DFT results

- SrCeO3 in P3m1, -3% biaxial strain in the (0001) plane: PBEsol+U energy difference ΔE with respect to the unstrained lattice 22.81 meV atom⁻¹, mean in-plane normal stress in the tension-positive convention -8.416 GPa
- Pt₃Pd in #65, +1% [100] uniaxial strain: EAM (force field) energy difference ΔE with respect to the unstrained lattice 0.827 meV atom⁻¹, stress along the uniaxial loading direction (positive for tension) 1.724 GPa
- BaSrHf₂O₆ in #123, under biaxial strain of +0.5% in the (110) plane: DFT-PBEsol energy difference ΔE with respect to the unstrained lattice 0.646 meV atom⁻¹, mean in-plane normal stress in the tension-positive convention 1.689 GPa
- GeSi₃ in #156, under biaxial strain of +2.4% in the (0001) plane: DFT-PBEsol energy difference ΔE with respect to the unstrained lattice 15.23 meV atom⁻¹, mean in-plane normal stress in the tension-positive convention 4.722 GPa
- MgZnO₂ in #187, under biaxial strain of -0.5% in the (101̄0) plane: rigid-ion Morse (force field) energy difference ΔE with respect to the unstrained lattice 0.267 meV atom⁻¹, mean in-plane normal stress in the tension-positive convention -0.781 GPa
- InGa₅P₆ in #8, under biaxial strain of +1.5% in the (001) plane: PET-OMat-S+D3(BJ) (machine-learned potential) energy difference ΔE with respect to the unstrained lattice 3.699 meV atom⁻¹, mean in-plane normal stress in the tension-positive convention 1.848 GPa
- PtAg3 in Pm-3m, +1.5% biaxial strain in the (001) plane: SevenNet-l3i5 (machine-learned potential) energy difference ΔE with respect to the unstrained lattice 2.585 meV atom⁻¹, mean in-plane normal stress in the tension-positive convention 1.508 GPa
- Mn₆ZnGeC₂ in #123, sheared by +2.25% between the [100] and [001] axes: PET-OMat-S (machine-learned potential) energy difference ΔE with respect to the unstrained lattice 0.969 meV atom⁻¹, tangential stress 1.240 GPa
- ScAl₃C₃ in #194, -0.5% [0001] uniaxial strain: DFT-r2SCAN energy difference ΔE with respect to the unstrained lattice 0.341 meV atom⁻¹, stress along the uniaxial loading direction (positive for tension) -1.632 GPa
- HfTi₂N₃ in #12, under biaxial strain of +3% in the (001) plane: PET-OMat-S (machine-learned potential) energy difference ΔE with respect to the unstrained lattice 26.27 meV atom⁻¹, mean in-plane normal stress in the tension-positive convention 13.10 GPa
- GaAlP₂ in #31, under biaxial strain of +3% in the (001) plane: DFT-PBEsol energy difference ΔE with respect to the unstrained lattice 14.04 meV atom⁻¹, mean in-plane normal stress in the tension-positive convention 3.631 GPa
- Sn₂GeSi₃N₈ in #6, under biaxial strain of -1% in the (010) plane: PET-OMat-S (machine-learned potential) energy difference ΔE with respect to the unstrained lattice 2.571 meV atom⁻¹, mean in-plane normal stress in the tension-positive convention -3.405 GPa